Simulation summary

According to r2SCAN+U, Ac2FeCrO6 (P4/mmm) has a me* (DOS) of 9.9 mₑ, a Nc at 300 K of 7.8e+20 per cm³, a splitting between the lowest CB and the next like-spin CB of 0.08 eV, a hole effective mass mh* of 3.6 mₑ, an effective hole mass for density of states calculations of 4.0 mₑ and a NV (300 K) of 2e+20 per cm³. At the DFT-r2SCAN level, GaAl3P4 (P-43m) shows a me* (DOS) of 1.3 mₑ, a Nc at 300 K of 3.7e+19 per cm³, an energy separation between the two lowest conduction bands of 0.00 eV, a hole effective mass mh* of 0.56 mₑ, an effective hole mass for density of states calculations of 2.2 mₑ and a NV (300 K) of 8.2e+19 per cm³. At the DFT-r2SCAN level, CuMg30O32Y (P4/mmm) shows a me* (DOS) of 0.37 mₑ, a Nc at 300 K of 5.6e+18 per cm³, an energy separation between the two lowest conduction bands of 1.33 eV, an effective hole mass for density of states calculations of 25 mₑ, a NV (300 K) of 3.1e+21 per cm³ and an energy separation ΔE to the next valence band of 0.00 eV. According to DFT-r2SCAN, Gd2(C2O4)(HPO3)2·4H2O (P-1) has a me* (DOS) of 13 mₑ, a Nc at 300 K of 1.2e+21 per cm³, a splitting between the lowest CB and the next like-spin CB of 0.58 eV, a hole effective mass mh* of 15 mₑ, an effective hole mass for density of states calculations of 16 mₑ and a NV (300 K) of 1.5e+21 per cm³.